{"compound": "ordered Ge₀.₂₅Si₀.₇₅", "space_group": "#122", "method": "r2SCAN", "a [Å]": 5.494, "unit-cell parameter c [Å]": 10.99, "ρ [g/cm3]": 3.143, "mean nearest-neighbor separation [Å]": 2.368}
{"compound": "MgFeNi₂C", "space_group": "#123", "method": "PBEsol", "a [Å]": 3.783, "unit-cell parameter c [Å]": 3.703, "ρ [g/cm3]": 6.567, "mean nearest-neighbor separation [Å]": 2.027, "shortest Mg–neighbor distance in the first coordination shell [Å]": 2.647, "maximum distance from Mg to its first-shell neighbors [Å]": 2.675}
{"compound": "In₂Te", "space_group": "#164", "expt.": "In2Te (phase not stated): density = 6.47 g/cm³", "method": "r2SCAN", "a [Å]": 4.457, "unit-cell parameter c [Å]": 5.470, "ρ [g/cm3]": 6.303, "mean nearest-neighbor separation [Å]": 3.134}
{"compound": "Ti₂Pt", "space_group": "#12", "method": "r2SCAN", "a [Å]": 4.446, "b-axis lattice constant [Å]": 4.444, "unit-cell parameter c [Å]": 5.303, "ρ [g/cm3]": 10.15, "mean nearest-neighbor separation [Å]": 2.727, "average bond length from Pt to its 8 closest atoms [Å]": 2.727}